Computed values

We ran PBE+U on Co$_{10}$EuSi$_2$ in No. 129 and found that its total magnetic moment per atom is 0.45 Bohr magnetons per atom.
When Mo$_3$VGe$_4$Si$_4$ in No. 44 is calculated with MACE-MPA-0 (machine-learned potential), the E$_{form}$ is -0.30 eV per atom.
We ran PBE on Pb2SSe in R-3m and found that its atomic volume is 28.8 Å^3/atom.
We ran PBEsol on PtPdNi2Ge4 in Pm (+2.4% biaxial strain in the (001) plane) and found that its lattice constant a is 5.674 Å, its cell length b is 3.607 Å, its unit cell dimension c is 5.816 Å, its D$_{calc}$ is 9.899 g cm⁻³, its avg. NN distance r$_{NN}$ is 2.409 Å and its minimum distance from Ge to its nearest neighbors is 2.383 Å.
When VHfO$_4$ in No. 31 is calculated with PBEsol, the near-Fermi-level density of states (DOS, window half-width ≈ 0.4 eV) is 0.419 states/eV per atom, the maximum spin magnetic moment on a single atom is 0.984 μB and the energy relative to the I$\bar{4}$m2 phase is -1.69 meV/atom.
When ordered InGa0.5Al0.5O3 in #187 (under biaxial strain of +0.5% in the (0001) plane) is calculated with MACE-MPA-0 (machine-learned potential), the atomic volume is 11.7 Å^3/atom.
When SnGePb$_{14}$ in No. 38 is calculated with r2SCAN, the near-Fermi-level density of states (DOS, window half-width ≈ 0.4 eV) is 0.283 states/eV per atom.
We ran PBE+U on Ni$_2$CaB$_2$O$_7$ in No. 167 and found that its maximum spin magnetic moment on a single atom is 2.060 μB.
When Zn$_3$S$_2$Se in No. 156 is calculated with HSE06@PBE, the calculated energy gap is 2.59 eV.
When SnSi$_3$ in No. 160 (ε = +3% along [0001], all other strain components zero) is calculated with CHGNet 0.3.0 (machine-learned potential), the softest optical mode frequency at q = 0 (negative if unstable) is 79.93 1/cm.
We ran PBE on scandium(III) sulfide in No. 12 (under uniaxial strain of -1% in the [010] direction) and found that its distance from S to its farthest first-shell neighbor is 2.651 Å and its mean transverse normal strain is 0.228 %.
When NiPtFeMn in No. 47 (-1.2% (001) biaxial strain) is calculated with LDA, the atomic volume is 11.6 Å^3/atom.
When Si$_3$GeSn$_2$ in No. 44 (-2% (001) biaxial strain) is calculated with GFN1-xTB (tight binding), the total energy per atom referenced to zero strain is 6.088 meV/atom and the average in-plane stress (tensile positive) is -1.578 GPa.
When Zr$_2$SrBaO$_6$ in No. 123 (+0.75% (001) biaxial strain) is calculated with rigid-ion Morse (force field), the total energy per atom referenced to zero strain is 2.120 meV/atom and the average in-plane stress (tensile positive) is 3.070 GPa.
We ran LDA on palladium oxide in No. 131 (in the NiO lattice) (remark: without LO-TO splitting) and found that its ω$_{max}$(Γ) is 964 1/cm.
We ran revPBE on a sheet of W3Se5S (+0.5% biaxial strain in its plane) (remark: doubtful) and found that its electron affinity (EA) is 3.53 eV.
When Al$_5$As$_2$Sb$_3$ in No. 119 (+0.5% (001) biaxial strain) is calculated with SevenNet-l3i5 (machine-learned potential), the softest optical mode frequency at q = 0 (negative if unstable) is 48.67 1/cm.
When Hf2InS3 in P-3m1 is calculated with LDA, the near-Fermi-level density of states (DOS, window half-width ≈ 0.2 eV) is 0.458 states/eV per atom.
When AgAu in No. 6 (sheared by +0.75% between the [010] and [001] axes) is calculated with PBE, the near-Fermi-level density of states (DOS, window half-width ≈ 0.2 eV) is 0.256 states/eV per atom.
We ran r2SCAN on NiBe in Pm-3m and found that its transverse sound velocity v$_t$ of the polycrystalline aggregate is 4.022 km/s and its θ$_D$^el is 648.6 K.
When ZnCdP$_2$S$_6$ in No. 5 is calculated with PET-OMat-S+D3(BJ) (machine-learned potential), the atomic volume is 20.6 Å^3/atom.
We ran vdW-DF-C09 on Li2SbVO6 in R-3 and found that its atomic volume is 9.9 Å^3/atom.
We ran rev-vdW-DF2 on PbGeO3 in Cmcm (remark: doubtful: it includes the strain energy of another functional's geometry) and found that its E$_{form}$ is -1.53 eV per atom.
When TaNbCo6Al4 in Pmm2 is calculated with r2SCAN, the total magnetic moment per atom is 0.36 Bohr magnetons per atom.
When Cd3S2Se in I-4m2 is calculated with PBEsol (remark: without LO-TO splitting), the ω$_{max}$(Γ) is 281 1/cm.
When NbTaP$_2$ in No. 44 is calculated with PBE, the lattice constant a is 3.332 Å, the cell length b is 3.347 Å, the unit cell dimension c is 11.43 Å, the D$_{calc}$ is 8.750 g cm⁻³, the avg. NN distance r$_{NN}$ is 2.537 Å and the minimum distance from Ta to its nearest neighbors is 2.538 Å.
When TiSnPb$_2$O$_6$ in No. 225 is calculated with PBE (remark: doubtful: the cell is unstable against strain in DFT), the compression modulus is 159 GPa.
We ran MACE-MPA-0 (machine-learned potential) on In$_5$P$_3$Sb$_2$ in No. 8 (+2.4% (001) biaxial strain) and found that its total energy per atom referenced to zero strain is 7.637 meV/atom and its average in-plane stress (tensile positive) is 1.666 GPa.
We ran PET-OMat-S (machine-learned potential) on GeSb2Te4 in R-3m (+1.2% biaxial strain in the (0001) plane) and found that its atomic volume is 30.2 Å^3/atom.
When cuprous oxide in No. 224 ((001) in-plane biaxial strain of +2.4%, no out-of-plane cell relaxation) is calculated with r2SCAN, the hole effective mass m$_h$* harmonically averaged over directions is 0.546 m₀ and the average in-plane stress (tensile positive) is 5.512 GPa. As measured, unstrained Cu2O (Pn-3m) has a hole mass of 0.56 m_e.
When V$_3$WC$_4$ in No. 164 is calculated with PET-MAD-S 1.6 (machine-learned potential), the elastic stiffness coefficient c$_{44}$ is 206.3 GPa.
We ran revPBE+D3(BJ) on selenium in No. 221 and found that its near-Fermi-level density of states (DOS, window half-width ≈ 0.2 eV) is 0.466 states/eV per atom, its average v$_F$ is 16.54 10⁵ m/s and its energy relative to the P3121 phase is 88.38 meV/atom.